Calculated properties

| Compound | Symmetry | System | Method | Result | measured |
|---|---|---|---|---|---|
| rhombohedral F₆PdZn | R-3 | - | r2SCAN+rVV10 | ρ 5.08 g/cm3; energy relative to competing phases -80 meV per atom; cohesive energy (E_coh) 3.36 eV atom⁻¹ | density = 4.9 g/cm³ (LiSbF6 type, X-ray) |
| BaCuScS3 | Cmcm | - | r2SCAN | magnetization M 0.00 μB per atom | - |
| MnO2 | Pbcn | - | r2SCAN | shear modulus 146 GPa; Young's modulus E 365 GPa | - |
| YMgSn | P63/mmc | - | r2SCAN | magnetization M 0.00 μB per atom | - |
| monoclinic C₂I₃O₂Os | Cm | - | r2SCAN+rVV10 | ΔE_f -0.48 eV atom⁻¹ | - |
| hexagonal Co₂GdNi₃ | P6/mmm | - | r2SCAN | ΔE_f -0.11 eV atom⁻¹ | - |
| SrMn2SiAs | P4/mmm | - | r2SCAN | magnetization M 0.00 μB per atom | - |
| tetragonal MnO₄Pt | I4₁md | - | PBEsol | E(lowest non-altermagnetic order) − E(lowest altermagnetic order) 26.3 meV per magnetic atom; average altermagnetic spin splitting 0.097 eV; maximum altermagnetic spin splitting 0.95 eV; current spin polarization along the optimal direction 51 % | - |
| orthorhombic FeHO₂ | Pna2₁ | - | PBE | largest local moment 3.20 μ_B; magnetization 0.00 T; energy of the lowest non-ferromagnetic order relative to the ferromagnetic state -607 meV per magnetic atom | FeHO2 (α (goethite), Pnma): ordered moment = 4 μB (for Fe); FeHO2 (goethite, Pnma): saturation magnetisation = 0.0025 T (weak parasitic ferromagnetism, approximate) |
| monoclinic Na₂O₃Sn | C2/m | - | PBE | volume 12.6 Å³/atom | - |
| cubic Br₆GeRb₂ | Fm-3m | - | rev-vdW-DF2 | volume 31.5 Å³/atom | - |
| RuBr3 | R-3 | - | r2SCAN+rVV10 | ρ 5.39 g/cm3; energy relative to competing phases 5 meV per atom; cohesive energy (E_coh) 3.18 eV atom⁻¹ | RuBr3 (Pmmn): density = 5.42 g/cm³ (single crystal, directly measured density) |
| monoclinic Lu₄O₁₁Ta₂ | Cm | - | DD-r2SCANH with spin-orbit coupling | E_g^dir − E_g (DD-r2SCANH) 0.07 eV | - |
| Na2CoF4 | Fd-3m | - | r2SCAN+U | ρ 3.27 g/cm3; energy relative to competing phases 62 meV per atom | - |
| orthorhombic IrTa | Pmma | - | PBE | ρ 19.11 g/cm3; energy relative to competing phases 33 meV per atom; cohesive energy (E_coh) 8.30 eV atom⁻¹; DOS(E_F) 0.95 per eV per atom | - |
| monoclinic CuMnO₇P₂ | C2 | - | r2SCAN+U | magnetization M 0.00 μB per atom | - |
| LiMgRhCl6 | R3 | element: Li | PBEsol+U+V (each end's U and V by linear response) | average open-circuit voltage (OCV) for full lithium removal at the PBEsol+U+V level 4.50 V | - |
| CrThS3 | P21/m | - | r2SCAN | magnetization M 0.00 μB per atom | - |
| rhombohedral Lu₂Po₃ | R-3m | - | HSE06+D3 | magnetization M 0.00 μB per atom | - |
| hexagonal F₆RbTa | P6₃/mmc | - | r2SCAN | ΔE_f -3.50 eV atom⁻¹ | - |
| rhombohedral AuK₃Se₂ | R-3c | - | r2SCAN+rVV10 | ΔE_f -1.09 eV atom⁻¹ | - |
| tetragonal CrO₆Pu | P4₂/m | - | r2SCAN+U | ΔE_f -2.21 eV atom⁻¹ | - |
| tetragonal BaFeLa₂S₅ | I4/mcm | - | r2SCAN | theoretical direct band gap 0.22 eV | - |
| rhombohedral C₄Ta₃V | R-3m | - | r2SCAN | theoretical bandgap 0.00 eV | - |
| rhombohedral Ba₄Bi₃F₁₇ | R-3 | - | PBE0 | ΔE_f -3.29 eV atom⁻¹ | - |
| Li4NiTeO6 | C2/m | - | r2SCAN | largest local moment 1.64 μ_B; magnetization 0.00 T; energy of the lowest non-ferromagnetic order relative to the ferromagnetic state -3 meV per magnetic atom | - |
| RbBi2F7 | C2/m | - | r2SCAN+rVV10 | ΔE_f -2.72 eV atom⁻¹ | - |
| orthorhombic Rh₂RuZn₅ | Pnma | - | r2SCAN+rVV10 | shear modulus 57 GPa; Young's modulus E 155 GPa | - |
| orthorhombic CoO₄S | Cmcm | - | PBEsol+U+V (U and V by linear response) | maximum atomic moment m_max within PBEsol+U+V 2.62 μ_B | - |
| BrCl | Cmcm | - | HSEsol | volume 31.6 Å³/atom | - |
| Bi | Pbcm | - | r2SCAN+rVV10 | ΔE_f 0.10 eV atom⁻¹ | - |
| PbHfS3 | Pnma | - | PBE | theoretical direct band gap 1.50 eV | - |